Computed values

Compound & Symmetry & System & Method & Remark & Result \\
\hline
ZrSnS₄ & Pmn2₁ & freestanding sheet, 1 layer thick & HSE12s & - & calculated band gap Eg 1.21 eV \\
Ga8P3As5 & R3m & neutral As vacancy (site 3 of 5), 48-atom cell, from the pure elements & DFT-r2SCAN & - & defect formation energy 3.69 eV \\
Na2CaZn2O4 & C2/m & Ga substituting for Zn, 1 in 6 & DFT-HSE06 & - & calculated widest band gap in the vicinity of the Fermi level 3.037 eV; calculated HOMO-LUMO gap 0.000 eV \\
Co5Pd3 & I4/mmm & Ni substituting for Co (next to 8 Co and 4 Pd), 20% Ni & DFT-PBEsol & - & electronic density of states near the Fermi level (within about 0.4 eV) 1.189 states/eV per atom; spin polarization P close to the Fermi level -72.69 %; total spin magnetic moment of the cell 9.018 μB; largest single-site spin moment (m_max) 1.848 μB \\
orthorhombic LaInO₃ & Pnma & As_O defect (3-fold site), 1 in every 24 substituted & BLYP & - & total spin magnetic moment of the cell 1 μB; largest single-site spin moment (m_max) 0.504 μB \\
TaVGe & Imma & - & DFT-r2SCAN & - & mean atomic volume 15.0 Å^3/atom \\
RuRhNi₂Al₄ & P4/mmm & Co_Ru defect, 1 in every 4 substituted & DFT-PBEsol & doubtful & total spin magnetic moment of the cell 1.097 μB \\
Ti₅Mo₃ & Pmm2 & Mn_Ti defect (site 1 of 4), 1 in every 20 substituted & DFT-HSE06 & - & substitution energy 1.96 eV \\
ScAl₃Se₄Te₂ & C2 & - & MACE-MPA-0 (machine-learned potential) & doubtful: the cell and its end members may not have kept one structure & mixing energy relative to Sc₂Se₂Te and Al₂Se₂Te in the Immm structure 12.28 meV/atom \\
CoNiCu₂ & P3m1 & Ga_Ni defect (next to 3 Co, 3 Cu and 6 Ni), x_Ga = 25% & DFT-PBEsol & - & electronic density of states near the Fermi level (within about 0.4 eV) 0.748 states/eV per atom; spin polarization P close to the Fermi level -27.01 %; total spin magnetic moment of the cell 6.517 μB; largest single-site spin moment (m_max) 1.691 μB \\
Zr₅Se₅O₃ & Cm & - & MACE-MPA-0 (machine-learned potential) & - & Hill shear modulus 31.88 GPa; E_Hill 81.67 GPa; highest Γ-point phonon frequency of the simulation cell 457.4 cm⁻¹; Poisson's ratio (Voigt–Reuss–Hill average) 0.281; longitudinal sound speed in the polycrystalline material 4.354 km/s; polycrystalline transverse sound velocity 2.404 km/s \\
TiAg2Al9 & P4/mmm & neutral Ag vacancy, 48-atom cell & HISS & - & electronic density of states near the Fermi level (within about 0.4 eV) 0.319 states/eV per atom \\
VRh₃ & P6₃/mmc & neutral Nᵢ defect, 24-atom supercell, V-rich conditions & rev-vdW-DF2 & doubtful: it includes the strain energy of another functional's geometry & defect formation energy 1.09 eV \\
AlW4 & I4/m & - & DFT-HSE06 & - & calculated band gap Eg 0.00 eV \\
SrMg₂AuGa & I4mm & Ag_Mg defect, 1 in every 10 substituted & DFT-r2SCAN & - & electronic density of states near the Fermi level (within about 0.4 eV) 0.530 states/eV per atom \\
SnS₂ & R3̄m & - & HSE06+D3 & - & me* 0.54 mₑ \\